Computed values

Calculations on t-Hf0.5Zr0.5O2 (P42/nmc) (on a (101) polar-phase template at -1% epitaxial strain, in its own energetically favored orientation, one Hf16Zr16O64 quasirandom configuration) with r²SCAN+rVV10 yield a mean in-plane stress (tensile positive) of -4.0 GPa.